We ran hybrid DFT (HSE06) on an Al dopant on a Zr site complexed with a F interstitial defect in baddeleyite (zirconia) (remark: Al_Zr–F_i can rearrange into a lower defect; F_i can rearrange into a lower defect) and found that its binding energy (> 0 is attractive) for E$_{F}$ = E$_{v}$ + E$_{g}$/2 is 0.14 eV and its binding energy (> 0 is attractive) for n-type limit, E$_{F}$ = E$_{c}$ is 0.14 eV.

When the (010) surface of BiScO4 in P2/c (ending in 2 O over Sc) is calculated with DFT (r2SCAN), the E$_{surf}$ is 1.3 J/m2.

We ran r²SCAN with HSE06 band edges on a Ho dopant on an Er site in rhombohedral K$_{4}$Er$_{3}$ScO$_{8}$ in R$\bar{3}$m (in the growth environment that most promotes this defect) and found that its defect formation energy with E$_{F}$ halfway between the VBM and CBM is 0.03 eV.

We ran r²SCAN+rVV10 with HSE06 band edges on a F vacancy in triclinic C$_{7}$H$_{10}$Al$_{3}$FNO$_{12}$P$_{3}$ in P$\bar{1}$ (in equilibrium with the host's decomposition products) (remark: further charges may be stable) and found that its formation energy in the +1 charge state with the Fermi level at the valence band maximum is -2.80 eV.

We ran r²SCAN with HSE06 band edges on Si on Ga's site in AgCuGa2O4 in P-6m2 (in the growth that favours it most) and found that its formation energy in the +1 charge state with the Fermi level at the valence band maximum is 0.50 eV and its formation energy in the 0 charge state with the Fermi level at the valence band maximum is 2.08 eV.

When Mg on Al's site in GaAl2N3 in Cc (site 4a at 0 0.25 0.5) is calculated with r²SCAN with HSE06 band edges (remark: further charges may be stable), the number of unpaired electrons in the 0 charge state is 1 and the number of unpaired electrons in the -1 charge state is 0.00.

We ran DFT (r2SCAN) on the (111) surface plane of cubic ZrW$_{2}$ in Fd$\bar{3}$m (a half layer of W termination above Zr) and found that its outward displacement of the outermost W atoms relative to the slab centre is -0.26 angstrom.

When an Al dopant on a Ge site in monoclinic LiHo$_{3}$Ge$_{2}$O$_{8}$F$_{2}$ in C2/c is calculated with r²SCAN with HSE06 band edges, the number of unpaired electrons in the 0 charge state is 1 and the number of unpaired electrons in the -1 charge state is 0.00.

We ran hybrid DFT (HSE06) on an O dopant on a F site complexed with the F self-interstitial in cubic calcium fluoride in Fm$\bar{3}$m and found that its transition level ε(−1/0) measured from the VBM is 3.88 eV and its transition level ε(−1/0) measured down from the CBM is 5.58 eV.

When a substitutionally disordered alloy of (Y$_{x}$Sc$_{1-x}$)$_{2}$Si$_{2}$O$_{7}$ (x = 0.1) in C2/m is calculated with DFT (r2SCAN) (remark: The cell didn't keep the structure that is given, since the atoms of one kind of site moved 0.09 Å together, so its values are those of a distorted form), the formation enthalpy is -3.4 eV atom⁻¹.

We ran r²SCAN with HSE06 band edges on an Al dopant on a Ge site in stannite copper zinc germanium selenide (in the growth environment that most promotes this defect) and found that its formation energy in the 0 charge state with the Fermi level at the valence band maximum is 0.69 eV and its formation energy in the -1 charge state with the Fermi level at the valence band maximum is 0.73 eV.

When a Sr vacancy in orthorhombic SrCa(CO$_{3}$)$_{2}$ in Pmc2$_{1}$ is calculated with r²SCAN with HSE06 band edges (remark: further charges may be stable), the ZPL energy for electron capture by the -1 charge state is 4.32 eV, the d$_{FC}$ (electron capture, initial charge state -1) is 1.66 eV, the mean energy of the phonons coupled to electron capture by a center of charge -1 is 83 meV, the classical barrier height E$_{b}$ for radiationless electron capture at defect charge -1 is 1.07 eV, the PL peak position for radiative electron capture by the -1 charge state is 2.66 eV and the PL band width W(300 K) for electron capture by the -1 state is 0.91 eV.

When a random alloy of Ag0.5Cu1.5ZnSiS4 in Pc is calculated with hybrid DFT (HSE06), the calculated band gap E$_{g}$ is 3.0 eV.

Measurements on InSb (F-43m) find an ionisation energy of 4.77 eV. When the (21$\bar{3}$0) surface plane of wurtzite indium antimonide in P6$_{3}$mc (InSb termination above InSb, from the bulk band edges) is calculated with hybrid DFT (HSE06), the ionisation energy is 4.7 eV.

When monoclinic RhBrCl$_{2}$ in C2/m is calculated with r²SCAN+rVV10, the area-normalized exfoliation energy is 14.9 meV/Å^2, the E$_{exf}$ per atom is 59 meV per atom, the monolayer IP is 6.68 eV and the 1L electron affinity is 4.78 eV.

We ran hybrid DFT (HSE06) on an Al dopant on a Sn site in orthorhombic Ti$_{3}$Sn$_{7}$O$_{20}$ in Cmmm (Wyckoff site 2c, atomic coordinates 0.5, 0, 0.5) (remark: further charges may be stable) and found that its transition level ε(−1/0) measured from the VBM is 0.43 eV and its transition level ε(−1/0) measured down from the CBM is 3.28 eV.